When breithauptite (NiSb) [P63/mmc] is calculated with r2SCAN meta-GGA (remark: not checked against measurements), the electron-phonon coupling constant λ is 0.277, the transport electron-phonon coupling constant λ_tr (along a) is 0.304, the transport electron-phonon coupling constant λ_tr (along c) is 0.342 and the logarithmic average phonon energy ω_log is 14.5 meV.

When a bilayer of WSSe (S-W-Se from the bottom) on MoSSe (S-Mo-Se from the bottom) sliding from AbA BcB to AbA CaC stacking (stacking sequence read from the bottom up, capital letters denote anions, lattice-matched by strain) is calculated with DFT-LDA (remark: not checked against measurements; the LDA lacks long-range dispersion), the interlayer binding energy (in AbA BcB stacking) is 13.05 meV/Å².

We ran DFT-LDA on polar Pca2₁ orthorhombic HfO₂ (single-domain (101) epitaxial film at 0% in-plane biaxial strain, 1 ∥ long axis, 3 ∥ polarization defined relative to the fluorite phase) (remark: not checked against measurements) and found that its elastic constant C44 is 97 GPa, its elastic constant C55 is 103 GPa and its elastic constant C66 is 145 GPa.

When an isolated pair of neutral B and Ba atoms (lowest electronic state found, classical scattering by the repulsive part of the potential, by centre-of-mass energy) is calculated with scalar-relativistic ωB97M-V (remark: not checked against measurements), the momentum-transfer cross section (at 100 eV) is 3.02 Å², the momentum-transfer cross section (at 300 eV) is 1.63 Å², the momentum-transfer cross section (at 1000 eV) is 0.737 Å² and the momentum-transfer cross section (at 3000 eV) is 0.309 Å².

We ran CCSD(T) with measured sublimation enthalpies and rev-vdW-DF2's formation energy of the solid on the reaction NbCl5(g) + 13/4 SiH3N(CH3)2(g) → NbSi2(s) + 5/4 SiCl4(g) + 13/4 CH3NCH2(g) + 13/2 H2(g) and found that its reaction enthalpy at 298 K is 0.75 eV.

We ran HSE06 hybrid DFT on As on Cd's site in zinc-blende CdS [F-43m] and found that its transition level above valence band (+3/+1) is 0.39 eV and its transition level below conduction band (+3/+1) is 1.71 eV.

When Al on Si's site next to interstitial O in beta-Si3N4 [P63/m] (charge +1, spin 1, about C1 symmetry, nucleus: Si with 4 N at 1.71 to 1.77 Å, 1.77 Å from the atom with the most spin) is calculated with HSE06 hybrid DFT (remark: the isotropic part lacks core polarization), the principal ²⁹Si hyperfine value (smallest in size) is 11.5 MHz, the principal ²⁹Si hyperfine value (middle in size) is 11.5 MHz and the principal ²⁹Si hyperfine value (largest in size) is 11.6 MHz.

When rutile-phase TiO₂ with 1 substitutional Zr on the Ti sublattice per 8-formula-unit supercell (P-1 phase in a (101) film epitaxially constrained to the IrO₂ lattice, referred to ideal rutile axes) is calculated with DFT-LDA (remark: the same calculation in r2SCAN+rVV10 missed its lab check; for one orientation of the dopants; its symmetry isn't settled; r2SCAN+rVV10 missed a lab check of how strain shifts anatase's soft mode; undoped rutile TiO2 comes out much too soft), the soft-mode frequency along a is 2 cm-1, the soft-mode frequency along b is 2 cm-1, the soft-mode frequency along c is 2 cm-1, the soft-mode share of the ionic permittivity along a is 0.88, the soft-mode share of the ionic permittivity along b is 0.27 and the soft-mode share of the ionic permittivity along c is 0.30.

When the etch step (*O)2SiF2 + H2O(g) → (*O)SiF2(OH) + *OH (H2O breaking the Si-O back bond; once the site has reacted with 1 HF) on (101)-oriented SiO₂ in the alpha-cristobalite phase with 4.9 surface F atoms per nm² (computational cell spanning 1.63 nm² in the surface plane) is calculated with r2SCAN+rVV10 (remark: this method missed its lab check on barriers; a lower path may exist), the activation barrier (from the adsorbed state) is 1.14 eV, the transition-state energy (relative to the separated reactants) is 0.82 eV, the reverse barrier is 0.89 eV and the overall barrier (largest rise from any state to a later one) is 1.14 eV.

When an O vacancy with added 2 F near the interface of amorphous HfO2 on amorphous InGaZn4O7 (1.0 Å into the amorphous HfO2 from interface 1) is calculated with r2SCAN meta-GGA (remark: one site in one model; the defect moves or rebonds away from this site; a lower structure may be missing; not checked against measurements), the binding energy (positive if bound) relative to 2 separate atoms of interstitial F 4.1 Å into the amorphous HfO2 (Fermi level at the VBM of amorphous InGaZn4O7) is -2.00 eV, the binding energy (positive if bound) relative to 2 separate atoms of interstitial F 4.1 Å into the amorphous HfO2 (Fermi level at mid-gap of amorphous InGaZn4O7) is 0.27 eV and the binding energy (positive if bound) relative to 2 separate atoms of interstitial F 4.1 Å into the amorphous HfO2 (Fermi level at the CBM of amorphous InGaZn4O7) is 0.27 eV.

When a freestanding ZrO₂ membrane with (111) faces and 5 cation layers, derived from the polar oIII polymorph (Pca2_1) (top and bottom surfaces each with 1 adsorbed NH₃ per 46 Å² cell, polar direction c) is calculated with r2SCAN+rVV10 (remark: not checked against measurements; includes the effect of the field from its faces' net charge), the excess energy per surface area (mean of both faces, relative to the crystal and free NH3 at 0 K) is 1.094 J/m², the energy relative to the bulk monoclinic (P21/c) phase and free NH3 at 0 K is 347.2 meV per cation and the energy change from the bare film (per NH3 taken up, negative if favorable) is -1.414 eV.

We ran r2SCAN meta-GGA on O vacancy with 2 added F atoms near the amorphous HfO₂/amorphous In₃GaZn₂O₈ interface (0.0 Å deep in a-HfO₂, measured from interface 2) (remark: one site in one model; shallow levels aren't counted) and found that its stable charge across the gap of amorphous In3GaZn2O8 is 0.00 e.

We ran PBE0-D3(BJ) on the gas-phase reaction InH3(SMe2) → InH3 + Me2S and found that its In-S distance to the leaving ligand in the reactant is 2.721 Å, its total Wiberg-Mayer bond order to the leaving ligand is 0.45, its relaxed force constant of the bond that breaks is 50 N/m, its Bader charge on the leaving ligand in the reactant is 0.12 e and its electronic dissociation energy to unrelaxed fragments is 82 kJ/mol.

When monoclinic (P21/c) HfO2 with uncompensated vacancies on 1.56% of the O sites (clamped to the polar phase's (001) plane at 0% biaxial strain, in its own lowest orientation, Hf32O63 cell) is calculated with HSE06 on r2SCAN+rVV10 geometries (remark: not checked against measurements), the calculated band gap (counting any defect levels) is 2.67 eV.

When NbCl5 adsorbed on hydroxylated α-Al2O3(0001), with 15.3 bridging OH per nm² (coverage 0.73 per nm², intact) is calculated with HSE06-D3//r2SCAN+rVV10 (remark: not checked against measurements; a bond of the surface opens), the adsorption energy (negative if bound) is -1.48 eV.

When the reaction N2H4* → NH2NH* + H* on Ir(111) precovered with 7.8 F per nm² (1.03 nm² cell) is calculated with optB88-vdW//rev-vdW-DF2 (remark: not checked against measurements), the reaction energy (each species adsorbed separately) is 0.63 eV.

When the aqueous conversion of [Bi(NH3)6(H2O)2]³⁺ (dodecahedral, singlet) to [Bi(NH3)6]³⁺ (octahedral, singlet) (balanced by liquid water) is calculated with ωB97M-V/SMD//B3LYP-D4 with 12 explicit outer waters and a learned potential's vibrations (remark: not checked against measurements; unsure by about 10 kJ/mol), the standard Gibbs energy change at 25 °C is 34.0 kJ/mol.

We ran DFT (PBEsol) on In-substituted AlN in the layered hexagonal phase, kept flat, with In at 33.3% cation-site occupancy (in-plane lattice fixed to that of wurtzite (0001) at -3% biaxial strain, one Al₃₂In₁₆N₄₈ special quasirandom structure) (remark: not checked against measurements) and found that its energy relative to the wurtzite film is 655.8 meV per formula unit.

We ran binary-encounter-Bethe (BEB) theory on Hartree-Fock orbitals with an ωB97M-V threshold on gaseous BH3(NCMe) (name: (acetonitrile)trihydridoboron) (remark: not checked against measurements) and found that its total electron-impact ionization cross section at 100 eV is 8.94 Å², its total electron-impact ionization cross section at 200 eV is 7.04 Å², its total electron-impact ionization cross section at 500 eV is 4.11 Å² and its total electron-impact ionization cross section at 1000 eV is 2.49 Å².

We ran DFT (PBEsol) on Cr-substituted AlN in the layered hexagonal phase, kept flat, with Cr at 33.3% cation-site occupancy (0 GPa, Al₃₂Cr₁₆N₄₈ quasirandom supercell, single configuration) (remark: not checked against measurements; an electronic state is unsure) and found that its lattice constant a is 3.348 Å and its lattice constant c is 4.109 Å.

We ran RPBE//r2SCAN+rVV10 on the reaction SiHCl* → Si* + HCl(g) (elimination from an adsorbed fragment; the group's Cl leaves with one of its own H atoms) bridging neighbouring atoms of two dimers in one row (Ge and Ge) on otherwise H-terminated Si(001)-(2×1) with a top layer of Ge (cell cross-section 2.36 nm² parallel to the surface) (remark: not checked against measurements) and found that its activation barrier is 2.36 eV and its reverse barrier (from the adsorbed products) is 0.80 eV.

We ran binary-encounter-Bethe (BEB) theory on Hartree-Fock orbitals with an ωB97M-V threshold on gaseous Pd(allyl)(NH2) (name: (allyl)(amido)palladium) (remark: not checked against measurements; Hartree-Fock's electronic state may differ from DFT's) and found that its total electron-impact ionization cross section at 50 eV is 14.2 Å², its total electron-impact ionization cross section at 70 eV is 15.2 Å², its total electron-impact ionization cross section at 100 eV is 15.0 Å², its total electron-impact ionization cross section at 200 eV is 12.3 Å², its total electron-impact ionization cross section at 500 eV is 7.40 Å² and its total electron-impact ionization cross section at 1000 eV is 4.53 Å².

When the reaction Al(Me-amd)(CH3)2* → Al(CH3)2* + Me-amd* on Rh(111) (Me-amd: N,N'-dimethylacetamidinate) is calculated with harmonic transition-state theory on r2SCAN+rVV10//rev-vdW-DF2 (remark: the same calculation in rev-vdW-DF2 missed its lab check on barriers; the slab's lower magnetic state isn't used), the log10 of the forward rate constant in s⁻¹ (200 °C) is 9.7, the log10 of the forward rate constant in s⁻¹ (300 °C) is 10.4, the log10 of the forward rate constant in s⁻¹ (400 °C) is 10.8, the log10 of the backward rate constant in s⁻¹ (300 °C, per site at unit coverages) is 9.5 and the log10 of the reaction probability per collision from the gas (300 °C) is 0.0.

We ran HSE06 hybrid DFT on a substitutional Be atom in diamond (C) (q = -2) (remark: from a small supercell, whose images affect the defect strongly) and found that its distance from Be to C (the 4 nearest C) is 1.63 Å and its stretching force constant between Be and C (the 4 nearest C) is 16.1 eV/Å².

When a Ni interstitial in orthorhombic Ni₂Si (nickel silicide) [No. 62] is calculated with r2SCAN meta-GGA (remark: this method missed its lab check on diffusion in compounds), the migration barrier (along a) is 0.28 eV, the activation energy of diffusion, formation plus migration (along a, stoichiometric crystal at 300 °C) is 3.61 eV, the migration barrier (along b) is 0.29 eV, the activation energy of diffusion, formation plus migration (along b, stoichiometric crystal at 300 °C) is 3.62 eV, the migration barrier (along c) is 0.31 eV and the activation energy of diffusion, formation plus migration (along c, stoichiometric crystal at 300 °C) is 3.64 eV.

When tetragonal (P42/nmc) HfO₂ co-doped with Gd on 6.25% and Ti on 3.12% of the cation sites, with compensating vacancies on 1.56% of the O sites (0 GPa, Hf₂₉Gd₂TiO₆₃ quasirandom supercell, single configuration) is calculated with DFT (PBEsol) (remark: the same calculation in r2SCAN+rVV10 missed its lab check), the mean static permittivity (at fixed strain) is 42.0, the lowest principal static permittivity (at fixed strain) is 22.3, the middle principal static permittivity (at fixed strain) is 48.8 and the highest principal static permittivity (at fixed strain) is 54.8.

We ran B2GP-PLYP-D3(BJ)//ωB97X-D3(BJ) on gaseous SnCl3I (name: trichloroiodotin) (remark: not checked against measurements; probably a little low, as the bonds to iodine come out too short) and found that its vertical electron affinity is 1.50 eV and its anion vertical detachment energy is 3.51 eV.

We ran r2SCAN+rVV10 on a freestanding Hf₀.₅Zr₀.₅O₂ membrane with (011) faces and 8 cation layers, derived from the polar oIII polymorph (Pca2_1) (polar axis c, Hf and Zr in alternate planes, with 1 × (O²⁻ added on the positive face and O²⁻ taken off on the negative face) per 37 Å² cell) (remark: not checked against measurements; it may have no barrier to the lower form; only metastable) and found that its polar displacement in the film's middle as a share of the bulk's (along the bulk's direction) is 176 %, its polar displacement of the cations relative to the anions in the film's middle (in-plane magnitude) is 0.327 Å and its polar displacement of the cations relative to the anions in the film's middle (toward the positive face) is 0.391 Å.

When a Li–Li defect pair (Li_Ga–Li_Ga) in monoclinic Ga₂O₃ (lowest-energy configuration for each charge state) is calculated with r2SCAN meta-GGA (remark: not checked against measurements), the lowest principal value of the elastic dipole (positive if it expands the crystal) (charge 0) is -5.5 eV, the middle principal value of the elastic dipole (positive if it expands the crystal) (charge 0) is 5.1 eV and the highest principal value of the elastic dipole (positive if it expands the crystal) (charge 0) is 19.2 eV.

When a C interstitial in β-SiC (lowest-energy configuration for each charge state) is calculated with DD-r2SCAN (remark: not checked against measurements), the lowest principal value of the elastic dipole (positive if it expands the crystal) (charge +2, Fermi level at the valence band top) is 14.1 eV, the middle principal value of the elastic dipole (positive if it expands the crystal) (charge +2, Fermi level at the valence band top) is 14.1 eV and the highest principal value of the elastic dipole (positive if it expands the crystal) (charge +2, Fermi level at the valence band top) is 20.9 eV.

We ran HSE06 on r2SCAN geometries on an O atom (bonded to 2 Ga and 1 Zn; 2.32 Å from the defect) at an O vacancy holding one H (charge -1; as H on metal; the missing O was bonded to 3 In and 1 Ga; nearest metals In at 1.6 Å, In at 1.8 Å, In at 2.2 Å, Zn at 3.5 Å and Ga at 3.6 Å) in amorphous InGaZnO4 (remark: such values missed their lab check; a learned potential made the glass; metals trap two of the electrons, and in HSE06 such forms are almost never as stable as charge +1) and found that its quadrupole coupling C_Q of ¹⁷O is 5.79 MHz.

When aqueous [Ni(C6H12NO4)(H2O)2]⁺ (octahedral, triplet, ligand bound by 2 alcohol OH, 1 amine N and 1 carboxyl O, protonated at coordinated alcohol O ×2; ligand, in any protonation state: bicinate) is calculated with ωB97M-V/SMD//B3LYP-D4 with no outer waters, the HOMO energy is -9.412 eV, the LUMO energy (may be a diffuse state) is 0.598 eV, the continuum solvation energy is -363.3 kJ/mol and the dipole moment (about the center of mass) is 15.04 D.